Computed values

Crystal	Symmetry	System	Theory	Remark	Result
step in which adsorbed CH₃CH₂C(O)CHCHCHCHCH and adsorbed O react to give adsorbed CH₃CH₂C(O)CHCHCCHCH and adsorbed OH on Mo(110)	-	-	optB88-vdW//rev-vdW-DF2	the same calculation in rev-vdW-DF2 missed its lab check	reaction barrier referenced to the separately adsorbed reactants 1.39 eV
M-phase (P21/c) Hf₀.₅Zr₀.₅O₂ (110) film with 7 layers of metal ions and vacuum on both sides	-	Hf and Zr in alternate planes, bare	HSE06 on r2SCAN+rVV10 geometries	not checked against measurements; the k-mesh can miss a band edge	higher of the two faces' vacuum levels minus the valence band edge energy 6.45 eV; depth of the valence band maximum below the lower of the two surface vacuum levels 6.32 eV; electron affinity (EA) at the higher-vacuum-level face 1.65 eV; E_vac − E_CBM on the side where the vacuum level is lower 1.52 eV; calculated band gap (counting any surface states) 4.80 eV
am-InGaZnO₄	-	In atom (bonded to 5 O; 3.10 Å from the defect) at an O vacancy holding one H (charge -1; as H on metal; the missing O was bonded to 3 In; nearest metals In at 1.9 Å, In at 2.0 Å, In at 2.2 Å, Zn at 3.0 Å and In at 3.1 Å)	LAK on r2SCAN geometries	such values missed their lab check, which had only other elements; a learned potential made the glass; it may ionize in a larger cell; metals trap two of the electrons, and in HSE06 such forms are almost never as stable as charge +1	¹¹⁵In quadrupolar coupling constant C_Q 268 MHz
4H-SiC	-	boron substituting for carbon, on the quasi-cubic site of C, net spin 2 μB at charge +1 and 1 μB at charge 0	HISS	-	generalised configuration coordinate offset ΔQ between the +1 and 0 charge states 0.84 amu^½ Å; ΔR_max between charge states +1 and 0 0.09 Å
the reactant complex of the gas-phase oxidative addition Co(CO)3 + Si2H6 → Co(SiH3)2(CO)3	-	doublet	ωB97X-D3(BJ)	-	distance between the two Si atoms of the breaking bond 2.33 Å; Si–Si Mayer bond order (breaking bond) 0.93; r(Co–Si) for the shorter of the bonds formed in the reaction 2.36 Å; Mayer bond order of the shorter Co-Si bond formed in the reaction 0.58; Co-Si distance, longer of the reaction's new bonds 3.50 Å; MBO of the longer Co–Si bond formed by the reaction 0.05
vapor-phase SiH₂ insertion into a bond of AlF₃ producing Al(SiH₂F)F₂	-	-	r2SCAN-D4//ωB97X-D3(BJ)	-	Δ_rH(298 K) -195.6 kJ/mol
α-quartz SiO₂	-	complex formed by interstitial hydrogen and phosphorus substituting for silicon, charge 0	DFT-r2SCAN	such values missed their lab check	O 1s binding energy shift relative to defect-free bulk in the initial-state approximation (single atom 4.2 Å from the defect centre) -0.17 eV; O 1s binding energy shift relative to defect-free bulk in the initial-state approximation (single atom 4.9 Å from the defect centre) -0.17 eV
gas-phase dissociative electron attachment e⁻ + CH2(SiMe3)2 → (CH3)2SiCH2Si(CH3)3 + CH3⁻	-	parent molecule: bis(trimethylsilyl)methane	CCSD(T)//ωB97X-D3(BJ)	not checked against measurements	thermochemical threshold at 0 K 3.87 eV
gaseous Ca(allyl)2	-	name: bis(allyl)calcium	ωB97M-V//ωB97X-D3(BJ)	not checked against measurements	vertical ionization potential 7.33 eV; adiabatic ionization energy (AIE) 6.79 eV; adiabatic electron affinity (EA_a) 0.16 eV; vertical electron detachment energy of the anion 0.44 eV
diamond-cubic Ge	Fd-3m	interstitial As, with the pure elements as reservoirs	DFT-HSE06	an unsure finite-size correction; a lower state may be missing; not checked against measurements	E_form (E_F at midgap) 3.82 eV; thermodynamically stable charge state at E_F = E_VBM + E_g/2 1 e; formation energy at the VBM for charge state +1 3.44 eV; formation energy at the VBM for charge state -1 4.30 eV
bilayer MoSe₂ capped with a single layer of WSe₂ in an AbA BaB AbA arrangement	-	sites lettered from the bottom, anions in capitals, strained to a common lattice	DFT (LDA)	not checked against measurements; the LDA lacks long-range dispersion	per-interface interlayer cohesive energy 13.64 meV Å⁻²
splitting of surface-bound SiClOC(CH₃)(CHC(CH₃)(O)) into surface-bound acac and SiCl fragments on the NiSi₂(111) slab terminated by silicon	-	acac: acetylacetonate	RPBE//rev-vdW-DF2	not checked against measurements	reaction energy relative to isolated adsorbed species, without coadsorbate interactions 0.37 eV
Si–O bond cleavage in Si(OH)₃-OSi(OH)F₂ (a cluster model of SiO₂) by HF together with H₃O⁺ in aqueous solution	-	3 further explicit waters, etchant at 1 mol/L, its parts already together, associative path	LC-ωPBE-D3(BJ)/SMD//B3LYP-D4	this method missed its lab check; the change with temperature is unreliable	decadic logarithm of the Eyring–Polanyi rate per bond in s⁻¹ at 80 °C with the pre-formed etchant complex at 1 mol dm⁻³ 1.8
cyclo[C(C)CHCHCHCH](ads) + O(ads) → cyclo[C(C)CCHCHCH](ads) + OH(ads) on Ir(211)	-	-	r2SCAN+rVV10//rev-vdW-DF2	not checked against measurements	reaction energy relative to isolated adsorbed species, without coadsorbate interactions 0.08 eV
Rh/Rh via interface, fcc (111) on both sides, with 3.6 B atoms/nm² at the interface	-	listed from the bottom up, close-packed rows parallel, the two leads aligned	DFT-r2SCAN	an idealized interface	net Bader charge per unit area of the B 1.1 e/nm²
MgIr3Si7	R-3c	r2SCAN structure	LAK	-	ballistic conductance per unit area across the (0001) plane 0.275 ×10¹⁵ S/m²; ballistic conductance per unit area across the (101̄0) plane 0.283 ×10¹⁵ S/m²; ballistic conductance per unit area across the (112̄0) plane 0.283 ×10¹⁵ S/m²; ballistic conductance per unit area across the (101̄1) plane 0.288 ×10¹⁵ S/m²
gas-phase reaction YCp3 + H2O → YCp2(OH) + CpH	-	-	PBE0-D3(BJ)	not checked against measurements; the saddle lies below the separated products; the barrier from the reactants' complex may be much higher	one-step activation enthalpy at 298 K relative to the separated reactants 5.9 kJ/mol; Eyring activation entropy of one step at 298 K and 1 bar, with separated reactants as reference -133 J/(mol K)
Al₂SiO₅ in non-crystalline form	-	reaction Al-O + HF → Al-F + H-O of one molecule with one Al-O bond, at one 1.75 Å bond picked as typical, with the attacked Al bonded to 4 O, and the leaving O to 3 Al at angles of 93° and 146° to the bond	r2SCAN+rVV10	this method missed its lab check on reaction energies; a learned potential made the glass; other bonds change too; the search is unsure in glasses with a metal	Δ_rG at 25 °C and gas partial pressures of 1 bar each -0.10 eV; Δ_rG at 400 °C and gas partial pressures of 1 bar each 0.49 eV; Δ_rG at 900 °C and gas partial pressures of 1 bar each 1.27 eV
Ti-substituted wurtzite Zn₀.₆₇Mg₀.₃₃O (cation-site fraction 2.08%) with compensating cation vacancies (cation-site fraction 2.08%)	-	stress-free, one quasi-random Zn30Mg16TiO48 cell	r2SCAN+rVV10	-	average Born dynamical charge of O transverse to the c axis -1.96 e; average Born effective charge of O, ∥ c -2.03 e
gas-phase reaction Fe(C4H6)(CO)3 → Fe(CO)3 + butadiene	-	C4H6: butadiene	CCSD(T)//PBE0-D3(BJ)	not checked against measurements; a large T1 diagnostic	DH_298 (bond dissociation enthalpy) 316.6 kJ/mol
the reaction AlH(CH3)2* → AlH(CH3)* + CH3* on Al/Ni-terminated NiAl(110) precovered with 12.8 Al per nm²	-	0.94 nm² cell	harmonic transition-state theory on RPBE//rev-vdW-DF2	an adsorbed state may be short-lived; the surface itself rearranges	lg(k_rev/s⁻¹) at 300 °C, site-normalised, unit coverages 8.4
AlN(10-10), with one OH on each top Al and one H on each top N, after adsorbing 6.5 HCl per nm²	-	removal of one surface atom as NH3(g), 0.93 nm² cell	RPBE//r2SCAN+rVV10	not checked against measurements; a rebuilt layer, which a real surface needn't reach; an upper bound; the starting surface has a lower form	removal energy at the easiest site found, with any ligands taken from the surface 1.47 eV
wurtzite AlN with Ca on 8.33% of the cation sites and Si on 8.33% of the cation sites	-	(0001) film at -3% biaxial strain, one quasi-random Al40Ca4Si4N48 cell	DFT-r2SCAN	not checked against measurements	c-axis longitudinal speed of sound under open-circuit conditions 11.07 km/s
gas-phase EI fragmentation WO₂ + e⁻ → [WO]⁺ + O + 2e⁻	-	-	B2GP-PLYP-D3(BJ)//ωB97X-D3(BJ)	not checked against measurements	thermochemical threshold at 0 K 14.77 eV
non-crystalline In–Ga–Zn oxide with [In]:[Ga]:[Zn] = 2:3:1	-	O atom (bonded to 4 In; 2.93 Å from the defect) at an O vacancy (charge +2; the missing O was bonded to 2 In, 1 Ga and 1 Zn; nearest metals Ga at 1.7 Å, Zn at 2.1 Å, In at 2.4 Å, In at 2.5 Å and In at 3.5 Å)	LAK on r2SCAN geometries	such values missed their lab check; a learned potential made the glass; includes a lasting rearrangement of the glass	oxygen-17 quadrupolar coupling C_Q 2.40 MHz
H₃O⁺ attack on Si(SiH₃)F₂-SiH₃ (a molecular model of silicon) in water with hydrolysis of the Si–Si bond	-	3 further explicit waters, etchant at 1 mol/L, direct path with no adduct	DLPNO-CCSD(T)/CBS//B3LYP-D4 plus ωB97M-V/SMD solvation	this method missed its lab check; probably too high, as the hydronium must stay beside the bond	G(reactant complex) − G(separated reactants) at 25 °C 40.5 kJ/mol; Gibbs energy of the transition state relative to the separated reactants (Si-O forms, Si-Si breaks and H transfer, 25 °C) 165.4 kJ/mol; ΔG_PC relative to isolated reactants (T = 25 °C) -69.3 kJ/mol
bare NiSi(010), in the setting Pnma, whose b is the shortest axis	-	surface Ni atom (bonded to 4 Si, and to Cl of the adsorbate; 0.2 Å above the adsorbate-free surface's top heavy atom) beside reacted SiHCl3 (split into Cl2HSi (on Ni and Si) and Cl (on Si)), coverage 0.89 per nm²	r2SCAN+rVV10	the thin slab distorts; the surface is metastable, as it has a lower form; other products may be lower	smallest bonded Ni–Si distance 2.22 Å; longest Ni–Si bond length 2.34 Å; d(Ni–Cl_ads) 2.45 Å
Ru(0001), with a full layer of H in fcc hollows	-	C atom (in C2H5O; bonded to 3 H and C) of reacted MeCHO (turned into C2H5O (with H from the slab, on Ru)), coverage 0.99 per nm²	r2SCAN on r2SCAN+rVV10 geometries	other products may be lower	Bader charge on C in the ground state 0.00 e
gas-phase dissociative ionization e⁻ + SnMeF → SnF⁺ + CH3 + 2 e⁻	-	-	r2SCAN-D4//ωB97X-D3(BJ)	not checked against measurements	thermochemical threshold at 0 K 9.57 eV
fcc Co(111)	-	-	RPBE	-	d-band centre of top-layer Co with respect to E_F -1.34 eV
CH₂CHCHCHCHCHCC/Cu(111) adsorption system	-	-	rev-vdW-DF2	-	net Bader charge of the adsorbate -0.71 e; work function change upon adsorption at one adsorbate per 0.9 nm² -0.89 eV; upper end of the adsorbate's harmonic vibrational spectrum 3121 cm⁻¹
Cr3Si-type Mo₃Al	-	-	RPBE + Boltzmann transport	the same calculation in r2SCAN missed its lab check	ρ_ph(295 K) 23.2 μΩ-cm; ρ_ph(373 K) 30.5 μΩ-cm; ρ_ph(673 K) 57.6 μΩ-cm